| Formula | Symmetry | System | Method | Result |
|---|---|---|---|---|
| CuBaSi | #62 | - | r2SCAN | formation energy from the elements -0.34 eV per atom |
| RbAgZrTe2S | P21/m | - | r2SCAN | computed Eg 0.31 eV |
| SrPd2As2 | I4/mmm | (110) surface | r2SCAN | E_vac − EF 3.74 eV |
| Cs2NiPt3Ge4 | I212121 | (001) surface, no spin | r2SCAN | surface energy per unit area 0.35 J/m2 |
| CdMg4Te5 | #8 | - | HSE06+D3 | computed Eg 3.07 eV |
| CdAs2O6 (cadmium metaarsenate) | #162 | - | HSE06 | computed Eg 4.20 eV |
| GaNbSc | #129 | - | r2SCAN | mass density 5.93 g/cm3; decomposition energy (negative if stable) -3 meV per atom; crystal binding energy relative to isolated atoms 4.91 eV per atom; DOS at EF 0.38 per eV per atom |
| MgTa2O6 (magnesium ditantalate) | #162 | - | r2SCAN | mass density 7.63 g/cm3; decomposition energy (negative if stable) 92 meV per atom; crystal binding energy relative to isolated atoms 6.90 eV per atom |
| GaAl2Se2S2 | P-3m1 | - | r²SCAN+rVV10 | mass density 3.72 g/cm3; decomposition energy (negative if stable) 47 meV per atom; crystal binding energy relative to isolated atoms 4.13 eV per atom |
| CsPd2As2 | I4/mmm | - | r2SCAN | formation energy from the elements -0.51 eV per atom |
| ZnPt5Hf(001) | #123 | - | r2SCAN | E_vac − EF 4.35 eV |
| ZrSi2-type titanium digermanide(131) | - | - | PBEsol | E_vac − EF 4.45 eV |
| VTiMgO4 | #91 | - | r2SCAN | atomic volume 10.7 Å³ per atom |
| NaCsTeOF6 | #36 | - | HSE06 | computed Eg 4.68 eV |
| CoPdPt | P3m1 | - | r2SCAN | bulk modulus B0 211 GPa |
| Ga16Y7Sb | #8 | - | r2SCAN | atomic volume 21.0 Å³ per atom |
| MnNb2Zr3Ge3(015) | #71 | - | r2SCAN | surface energy per unit area 1.94 J/m2 |
| Ge5As2Te8 | P-3m1 | - | r²SCAN+rVV10 | formation energy from the elements -0.01 eV per atom |
| Al7Au24La16Sr | #8 | - | PBEsol | magnetic moment per atom 0.00 μB per atom |
| YZr2TaSnC3 | P63mc | (10-12) surface | r2SCAN | surface energy per unit area 1.90 J/m2 |
| Au4Ti4N3 | #166 | - | r2SCAN | modulus of rigidity (G) 65 GPa; E-modulus 175 GPa |
| wurtzite-derived Mg2PN3 | - | - | r²SCAN+rVV10 | magnetic moment per atom 0.00 μB per atom |
| Ta16CuS4 | P-42m | - | r2SCAN | computed Eg 0.00 eV |
| CoTh | #141 | - | r²SCAN+rVV10 | magnetic moment per atom 0.00 μB per atom |
| AlInRh2(110) | #123 | - | r2SCAN | E_vac − EF 4.60 eV |
| Ca2SnO4 (dicalcium stannate) | #55 | - | r²SCAN+rVV10 | formation energy from the elements -2.80 eV per atom |
| ThOTe | P4/nmm | - | HSE06 | formation energy from the elements -2.81 eV per atom |
| Bi2Pd15Y3 | #194 | spin-unpolarized | r2SCAN | mass density 11.01 g/cm3; crystal binding energy relative to isolated atoms 4.55 eV per atom; DOS at EF 0.259 per eV per atom |
| V3Sc2Na3O12 | #230 | - | r2SCAN | mass density 3.37 g/cm3; decomposition energy (negative if stable) -47 meV per atom; crystal binding energy relative to isolated atoms 5.86 eV per atom |
| ZnAg15SiP15N32 | #82 | - | PBEsol | mass density 6.27 g/cm3; decomposition energy (negative if stable) 145 meV per atom |
| Pd6Th2B(331) | #225 | - | r2SCAN | surface energy per unit area 1.22 J/m2 |
| InRh2Y | #225 | - | r2SCAN | bulk modulus B0 142 GPa |